Calculated properties

orthorhombic Sr4BiAsN (space group No. 63) | r2SCAN+rVV10 | states at the Fermi level per eV per atom of its element (Sr 4d) 0.16 | states at the Fermi level per eV per atom of its element (Bi 6s) 0.004 | states at the Fermi level per eV per atom of its element (Bi 6p) 0.94 | states at the Fermi level per eV per atom of its element (As 4s) 0.003 | states at the Fermi level per eV per atom of its element (As 4p) 0.83 | states at the Fermi level per eV per atom of its element (N 2p) 1.12
trigonal CoTiRuO6 (space group No. 163) | r2SCAN+U | states at the Fermi level per eV per atom of its element (Co 3d) 0.41 | states at the Fermi level per eV per atom of its element (Ti 3d) 0.046 | states at the Fermi level per eV per atom of its element (Ru 4d) 0.69 | states at the Fermi level per eV per atom of its element (O 2p) 0.23
orthorhombic Ca2Au (space group No. 62) | r2SCAN | states at the Fermi level per eV per atom of its element (Ca 3d) 0.60 | states at the Fermi level per eV per atom of its element (Au 5d) 0.038
monoclinic Ti2Mo4Sn3C3 (space group No. 15) | r2SCAN | states at the Fermi level per eV per atom of its element (Ti 3d) 0.74 | states at the Fermi level per eV per atom of its element (Mo 4d) 1.10 | states at the Fermi level per eV per atom of its element (Sn 5s) 0.035 | states at the Fermi level per eV per atom of its element (Sn 5p) 0.22 | states at the Fermi level per eV per atom of its element (C 2p) 0.097
orthorhombic TmFe5P3 (space group No. 62) | r2SCAN | states at the Fermi level per eV per atom of its element (Tm 5d) 0.27 | states at the Fermi level per eV per atom of its element (Fe 3d) 0.63 | states at the Fermi level per eV per atom of its element (P 3p) 0.14
cubic MoBe22 (space group No. 227) | r2SCAN | states at the Fermi level per eV per atom of its element (Mo 4d) 0.63
tetragonal Ca2LaInN (space group No. 123) | r2SCAN+rVV10 | states at the Fermi level per eV per atom of its element (Ca 3d) 0.30 | states at the Fermi level per eV per atom of its element (La 5d) 0.88 | states at the Fermi level per eV per atom of its element (La 4f) 0.049 | states at the Fermi level per eV per atom of its element (In 5s) 0.022 | states at the Fermi level per eV per atom of its element (In 5p) 1.60 | states at the Fermi level per eV per atom of its element (N 2p) 0.047
CaCu6Sn2 (space group P4/mmm) | r2SCAN | states at the Fermi level per eV per atom of its element (Ca 3d) 0.36 | states at the Fermi level per eV per atom of its element (Cu 3d) 0.11 | states at the Fermi level per eV per atom of its element (Sn 5s) 0.057 | states at the Fermi level per eV per atom of its element (Sn 5p) 0.46
orthorhombic Sc6PdIn5 (space group No. 65) | r2SCAN | states at the Fermi level per eV per atom of its element (Sc 3d) 0.98 | states at the Fermi level per eV per atom of its element (Pd 4d) 0.41 | states at the Fermi level per eV per atom of its element (In 5s) 0.021 | states at the Fermi level per eV per atom of its element (In 5p) 0.27
tetragonal MoRh6In (space group No. 123) | r2SCAN | states at the Fermi level per eV per atom of its element (Mo 4d) 0.61 | states at the Fermi level per eV per atom of its element (Rh 4d) 0.66 | states at the Fermi level per eV per atom of its element (In 5s) 0.068 | states at the Fermi level per eV per atom of its element (In 5p) 0.13
orthorhombic La2Cd3Sn3 (space group No. 47) | r2SCAN | states at the Fermi level per eV per atom of its element (La 5d) 0.75 | states at the Fermi level per eV per atom of its element (La 4f) 0.13 | states at the Fermi level per eV per atom of its element (Cd 4d) 0.008 | states at the Fermi level per eV per atom of its element (Sn 5s) 0.046 | states at the Fermi level per eV per atom of its element (Sn 5p) 0.34
Pd6Pt3Cu (space group P21/m) | r2SCAN | states at the Fermi level per eV per atom of its element (Pd 4d) 1.35 | states at the Fermi level per eV per atom of its element (Pt 5d) 1.60 | states at the Fermi level per eV per atom of its element (Cu 3d) 0.40
orthorhombic Sr3Au4In4 (space group No. 71) | r2SCAN | states at the Fermi level per eV per atom of its element (Sr 4d) 0.38 | states at the Fermi level per eV per atom of its element (Au 5d) 0.050 | states at the Fermi level per eV per atom of its element (In 5s) 0.055 | states at the Fermi level per eV per atom of its element (In 5p) 0.38
tetragonal MgZrTi2 (space group No. 99) | r2SCAN | states at the Fermi level per eV per atom of its element (Zr 4d) 0.98 | states at the Fermi level per eV per atom of its element (Ti 3d) 0.67
tetragonal La2Pd4CuZn3 (space group No. 115) | r2SCAN | states at the Fermi level per eV per atom of its element (La 5d) 0.91 | states at the Fermi level per eV per atom of its element (La 4f) 0.087 | states at the Fermi level per eV per atom of its element (Pd 4d) 0.15 | states at the Fermi level per eV per atom of its element (Cu 3d) 0.089 | states at the Fermi level per eV per atom of its element (Zn 3d) 0.009
cubic YCd3 (space group No. 225) | r2SCAN | states at the Fermi level per eV per atom of its element (Y 4d) 0.66 | states at the Fermi level per eV per atom of its element (Cd 4d) 0.008